First-principles data

Ti4GaC2S (space group P-6m2), (11-20) surface, 4.7 Å film / r²SCAN+D3(BJ)-ATM / density of states within about 0.2 eV of the Fermi level: 0.626 states/eV per atom
Sc4Pt2NiZn (space group R-3m), Ta substituting for Sc (14-fold site), 1 in 16 / mBEEF / density of states within about 0.4 eV of the Fermi level: 0.634 states/eV per atom